## single molybdenum atom on the (110) face of vanadium
PBEsol results
distance to the nearest V atom (at its lowest site): 2.24 Å
height above the clean surface's outermost atom (at its lowest site): 1.57 Å
Bader charge (at its lowest site): -0.47 e
magnitude of its Hirshfeld spin moment (at its lowest site): 0.00 μB

## bare Ru(0001), ordered monolayer of the sulfonic acid C18H38O3S (R-SO3H → RSO3* + ½ H2, R = octadecyl)
rev-vdW-DF2 results
remark: this kind of calculation missed its lab check
packing density with the lowest energy per molecule (out of 3.17, 3.97 and 4.54): 4.54 molecules/nm²

## amorphous Si3N4 with 4.3 NH2 and 4.3 NH per nm², reaction RuO4 → RuO4* (in which the surface's Si-N bond parts) at a full inhibitor layer of HCOOH (bound by HCOOH + NH2* → CHO2* + NH3; 4.3 per nm²), less one molecule per cell,, 1.16 nm² cell, gas at 10 Pa
transition-state theory on HSE06-D3(BJ)//r2SCAN+rVV10 results
remark: not checked against measurements; a higher saddle may lie on the way; from a constrained structure, not a true saddle; its edge-sharing tetrahedra may be unusually reactive; one patch of a glass that a learned potential made; the slab has a lower form; with estimated vibrations
log10 of the rate constant of the reaction from the adsorbed state in s⁻¹ (250 °C): -6.7

## Cu2GaSr (No. 166), crystal structure from r2SCAN
r2SCAN + spin-orbit coupling results
mean Fermi velocity: 8.58 ×10⁵ m/s

## α-cristobalite SiO2 (101) with silanol number αOH = 4.9 nm⁻² (single silanols), surface O atom (bonded to Si, and to Mo of the adsorbate; 0.4 Å below the adsorbate-free surface's top heavy atom) beside the adsorbed product of the step O-H* + MoCl5 → O-MoCl4* + HCl, at a coverage of 0.61/nm²
r2SCAN+rVV10 results
remark: the product may have lower forms
bond length O-Si: 1.68 Å
bond length O-Mo (to the adsorbate): 1.79 Å

## a-InZnO (In:Zn = 1:2), In atom (neighbours O at 2.04, 2.05, 2.08 and 2.10 Å; nearest metal Zn at 3.05 Å; 2.53 Å from the defect) at an O vacancy (charge +1; the missing O was bonded to 4 In; nearest metals In at 1.9 Å, In at 2.1 Å, In at 2.5 Å, Zn at 2.9 Å and In at 2.9 Å)
LAK on r2SCAN geometries results
remark: a learned potential made the glass; it may ionize in a larger cell; this form is never the stable one in HSE06
net s spin on the atom (in its PAW sphere): 0.001 electrons
net p spin on the atom (in its PAW sphere): -0.002 electrons
net d spin on the atom (in its PAW sphere): 0.001 electrons

## NTa (No. 187), Ru(N)
r2SCAN results
Bader charge of Ru: -1.08 e
magnetic moment of Ru: 0.0 μB
relaxation volume: 16.4 Å³
shortest Ru-Ta distance: 2.30 Å
shortest Ru-N distance: 2.71 Å

## the reaction SiH4* + Cl* → SiH3* + HCl* on Sc/Si-terminated ScSi(010) (axes c < a < b)
rev-vdW-DF2 results
remark: this method missed its lab check; the program warned about an electronic state; freeing the products takes more than this barrier; probably too high; no saddle, and the path may rise further; a reactant or product has no intact minimum
energy of the proposed path's top above the separately adsorbed reactants: 2.45 eV

## electron-impact ion-pair formation from gas-phase Mo(C6H6) giving C6H6⁺ + Mo⁻
B2GP-PLYP-D3(BJ)//ωB97X-D3(BJ) results
remark: not checked against measurements
thermochemical threshold energy at 0 K: 10.13 eV

## conversion of the ring species cyclo[C(CH2CH3)CH2CH2CH2CH2]* to cyclo[C(CH2CH3)CH2CH2CH2CH]* with release of H* onto Ni/Si-terminated NiSi(111)
rev-vdW-DF2 results
remark: this method missed its lab check
activation barrier from the adsorbed reactant: 1.28 eV

## a-InGaZnO4 (6.9 OH/nm²), surface Ga atom (bonded to 4 O; 4.6 Å below the adsorbate-free surface's top heavy atom) beside the adsorbed product of the step O-H* + O-Mg(C5H5)* → (O)2Mg* + CpH (earlier: MgCp2 binds at O-H and loses Cp as CpH), at a coverage of 0.86/nm²
PBEsol ΔSCF on r2SCAN+rVV10 geometries results
remark: its lab check passed, but had no case like this; one small patch, and a learned potential made the glass; the surface is metastable, as it has a lower form; the product may have lower forms
core-level Ga 2p3/2 binding-energy shift (relative to the substrate's own line): 0.09 eV

## electron-attachment-induced cleavage of vapor-phase Te(CF3)Cl into neutral Te(CF3) and the atomic chlorine anion
ωB97M-V//ωB97X-D3(BJ) results
remark: not checked against measurements
thermochemical threshold energy at 0 K: -1.04 eV